Computed values

Crystal, Case, Functional, Remark, Result
interstitial O near the interface of amorphous Al2O3 on amorphous In3GaZn2O8, "2.9 Å into the amorphous Al2O3 from interface 2, bonded to 2 Al + 1 In at charge +2, bonded to 2 Al + 1 Zn at charge -2", HISS, one site in one model; includes a wider rearrangement of the stack; the defect moves or rebonds away from this site; not converged with the cell's size; its depth differs with its charge; the same calculation in HSE06 missed its lab check, 0/-2 trap level above the valence band edge of amorphous In₃GaZn₂O₈ 1.89 eV
N_O point defect close to the interface of amorphous HfO₂ on amorphous In₃GaZn₂O₈, "interface 1, depth 0.5 Å into a-HfO₂, CN(Hf) = 2, CN(In) = 1, CN(Zn) = 1", HISS, one site in one model; includes a wider rearrangement of the stack; not converged with the cell's size; the same calculation in HSE06 missed its lab check, +5/+4 trap level above the valence band edge of amorphous In₃GaZn₂O₈ 1.43 eV; +4/-1 trap level above the valence band edge of amorphous In₃GaZn₂O₈ 1.93 eV